{"formula": "intermetallic FeIr2Pd(11-20) surface", "sg": "R-3m, rhombohedral", "case": "6.7 Å thick layer", "xc": "PBEsol", "specific surface energy [J m⁻²]": 2.80}
{"formula": "Ga3AlPSb3(11-20) surface", "sg": "P3m1, trigonal", "case": "8.4 Å thick layer", "xc": "PBEsol", "valence band maximum below the vacuum level [eV]": 4.91}
{"formula": "Cd2HgSe2Te", "sg": "P3m1", "case": "Sb substituting for Te, 1 in 4", "xc": "HSE06", "remark": "doubtful: it includes the strain energy of another functional's geometry", "substitution energy [eV]": 1.25}
{"formula": "tin germanide SnGe2", "sg": "I4_1/amd, tetragonal", "case": "(001) facet, d_slab = 18.0 Å, hydrogen termination", "xc": "PET-MAD-S 1.6 (machine-learned potential)", "surface energy referenced to the bulk and molecular H2 [J m⁻²]": 0.598}
{"formula": "HfZr3Se4H8", "sg": "R3m, rhombohedral", "xc": "TASK", "remark": "doubtful", "electron effective mass m* [m_0]": 0.50}
{"formula": "intermetallic YScAgCu", "sg": "P4mm, tetragonal", "xc": "PBEsol", "bulk modulus B [GPa]": 85}
{"formula": "intermetallic Au6In5Bi", "sg": "R32, rhombohedral", "xc": "r²SCAN+SOC", "ΔHf [eV/atom]": -0.25}
{"formula": "MgCuPI", "sg": "Pmm2", "case": "neutral P-on-Cu antisite, 32-atom cell, from the pure elements", "xc": "LDA", "remark": "doubtful: it includes the strain energy of another functional's geometry", "formation energy [eV]": -0.60}
{"formula": "rock-salt scandium monosulfide", "sg": "Fm-3m, cubic", "case": "Ge substituting for Sc, 1 out of 16", "xc": "TASK", "DOS within ~0.4 eV of EF [states/eV per atom]": 0.465}
{"formula": "Pb4Sn2Se5Te", "sg": "P3m1, trigonal", "xc": "SCAN", "calculated widest band gap in the vicinity of the Fermi level [eV]": 0.381, "calculated energy separation between the highest filled and lowest empty states [eV]": 0.381}
{"formula": "intermetallic Ca2PtAu", "sg": "Fm-3m, cubic", "case": "Na substituting for Ca, 1 out of 16", "xc": "r2SCAN", "DOS within ~0.4 eV of EF [states/eV per atom]": 0.412}
{"formula": "gold gallium telluride AuGaTe2", "sg": "I-42d, tetragonal", "xc": "PBEsol", "atomic volume [Å3/atom]": 29.5}
{"formula": "scandium zinc gallium germanide Sc3ZnGa3Ge2", "sg": "P-62m, hexagonal", "case": "(10-10) facet, 17.6 Å thick layer", "xc": "r²SCAN+D3(BJ)", "DOS within ~0.2 eV of EF [states/eV per atom]": 0.411}
{"formula": "CuGeAsSe(11-20) surface", "sg": "R3m, rhombohedral", "case": "7.9 Å thick layer", "xc": "r2SCAN", "electron affinity [eV]": 4.76}
{"formula": "intermetallic Ir4RhAl5", "sg": "P4/mmm, tetragonal", "xc": "PBEsol", "stiffness matrix element C33 [GPa]": 374.1, "stiffness matrix element C44 [GPa]": 132.3, "VRH Poisson's ratio": 0.290, "longitudinal wave speed cL in a polycrystal [km s⁻¹]": 5.627, "aggregate shear-wave velocity VS [km s⁻¹]": 3.059, "Debye temperature derived from elastic moduli [K]": 428.6}
{"formula": "Ga3AlPAs3", "sg": "Pc, monoclinic", "case": "Be substituting for Al, 1 out of 4", "xc": "TM", "remark": "doubtful: it includes the strain energy of another functional's geometry", "substitution energy [eV]": 0.69}
{"formula": "intermetallic Y6NiPt3Ag6", "sg": "P-6, hexagonal", "xc": "SevenNet-0 (machine-learned potential)", "bulk modulus B [GPa]": 81}
{"formula": "Sb3AsS6", "sg": "Pmc2_1, orthorhombic", "case": "atomically thin sheet, 2L", "xc": "vdW-DF2", "calculated direct band gap [eV]": 1.027}
{"formula": "intermetallic Hf4PdGa", "sg": "P4/mcc, tetragonal", "case": "Ni substituting for Pd, 1 out of 4", "xc": "HSE06", "DOS within ~0.4 eV of EF [states/eV per atom]": 0.806}
{"formula": "2H-TaS2", "sg": "P63/mmc", "case": "Gd substituting for Ta, 25% Gd", "xc": "rVV10", "DOS within ~0.4 eV of EF [states/eV per atom]": 0.735, "spin polarisation of the electronic states near the Fermi level [%]": 10.68, "total spin magnetic moment of the cell [μB]": 5.99, "largest on-site spin moment [μB]": 6.862}
{"formula": "lanthanum platinum selenide La6PtSe5", "sg": "C2/m, monoclinic", "case": "(010) facet, 6.4 Å thick layer", "xc": "r2SCAN", "electron affinity [eV]": 2.58}
{"formula": "intermetallic TaPd3(001) surface", "sg": "Pmmn, orthorhombic", "case": "4.8 Å thick layer", "xc": "MS-PBEl", "remark": "doubtful: it includes the strain energy of another functional's geometry", "specific surface energy [J m⁻²]": 1.71}
{"formula": "InGaAsSb", "sg": "P1, triclinic", "case": "neutral antisite As on the Ga sublattice (next to 3 As and 1 Sb), simulation box of 32 atoms", "xc": "LC-ωPBE+SOC", "remark": "doubtful: the result may have an error that comes from the set-up or the analysis", "calculated widest band gap in the vicinity of the Fermi level [eV]": 3.616, "calculated energy separation between the highest filled and lowest empty states [eV]": 3.616}
{"formula": "Ti3VMn4", "sg": "P4/mmm", "case": "neutral V-on-Mn antisite (8-fold site), 32-atom cell, from the pure elements", "xc": "MS1", "remark": "doubtful: it includes the strain energy of another functional's geometry", "formation energy [eV]": 0.42}